{"compound": "rhombohedral Ba5Nd3F19", "space_group": "R3m", "method": "r2SCAN meta-GGA", "density ρ [g/cm^3]": 5.66, "decomposition energy (negative if stable) [meV atom⁻¹]": 47}
{"compound": "MgZn2BeO4", "space_group": "I-42m", "method": "r2SCAN meta-GGA", "density ρ [g/cm^3]": 4.58, "decomposition energy (negative if stable) [meV atom⁻¹]": 76, "cohesion energy [eV atom⁻¹]": 4.71}
{"compound": "Li3Ba2NbN4", "space_group": "C2/c", "method": "r2SCAN meta-GGA", "density ρ [g/cm^3]": 4.79, "decomposition energy (negative if stable) [meV atom⁻¹]": 4, "cohesion energy [eV atom⁻¹]": 4.43}
{"compound": "tetragonal Ti2Nb3Co4CuGe5", "space_group": "I-4m2", "method": "r2SCAN meta-GGA", "density ρ [g/cm^3]": 7.58, "decomposition energy (negative if stable) [meV atom⁻¹]": 4, "cohesion energy [eV atom⁻¹]": 5.24}
{"compound": "trigonal magnesium hydroxybromide", "space_group": "P-3m1", "method": "r2SCAN+rVV10", "density ρ [g/cm^3]": 3.48, "decomposition energy (negative if stable) [meV atom⁻¹]": 155, "cohesion energy [eV atom⁻¹]": 3.83}
{"compound": "tetragonal ZnAl2GeN4", "space_group": "I-42m", "method": "r2SCAN meta-GGA", "density ρ [g/cm^3]": 4.74, "decomposition energy (negative if stable) [meV atom⁻¹]": 9, "cohesion energy [eV atom⁻¹]": 4.94}
{"compound": "HfTaMn3Co5Sb5", "space_group": "Imm2", "method": "r2SCAN meta-GGA", "density ρ [g/cm^3]": 9.15, "cohesion energy [eV atom⁻¹]": 4.31, "DOS at E_F [per eV per atom]": 0.379}
{"compound": "orthorhombic SmNiB4", "space_group": "Pbam", "method": "r2SCAN meta-GGA", "density ρ [g/cm^3]": 6.97, "decomposition energy (negative if stable) [meV atom⁻¹]": 114, "DOS at E_F [per eV per atom]": 0.28}